Calculated properties

C substituting for O near the a-SiO2/a-InGaZnO4 interface, at a depth of 1.7 Å in amorphous InGaZnO4 from interface 1 by DFT-HSE06 (remark: one site in one model; one charge is only metastable; the glass itself may hold the carrier; includes a wider rearrangement of the stack; an unsure charge correction; this method missed its lab check) -> defect level (+4/+2) above E_V of a-InGaZnO4 2.91 eV